First-principles data

- MgTaRh2 in Fm-3m: PBEsol (remark: without LO-TO splitting) maximum zone-center phonon frequency (no LO-TO splitting) 317 1/cm
- In4Te2SeS in R3m: HSE06+D3 (remark: without LO-TO splitting) maximum zone-center phonon frequency (no LO-TO splitting) 240 1/cm
- In3BAs3Sb in Pmm2: HSE06 (remark: without LO-TO splitting) maximum zone-center phonon frequency (no LO-TO splitting) 560 1/cm
- Ti2CuPdAl2 in C2/m, in the unit cell of Zr2CuPdAl2: SevenNet-0 (machine-learned potential) (remark: without LO-TO splitting) maximum zone-center phonon frequency (no LO-TO splitting) 385 1/cm
- Ba2MgCdZn2Se6 in C2/m, -0.8% biaxial strain in the (010) plane: r2SCAN (remark: without LO-TO splitting) maximum zone-center phonon frequency (no LO-TO splitting) 250 1/cm
- Nb4Se3S in P-6m2, at p = 15 GPa: PET-OMat-S (machine-learned potential) (remark: without LO-TO splitting) maximum zone-center phonon frequency (no LO-TO splitting) 368 1/cm
- MnCo in Pmma, at 4 GPa: HSE06 (remark: without LO-TO splitting) maximum zone-center phonon frequency (no LO-TO splitting) 334 1/cm
- Rh2CuGe in Fm-3m: HSE06 (remark: without LO-TO splitting) maximum zone-center phonon frequency (no LO-TO splitting) 236 1/cm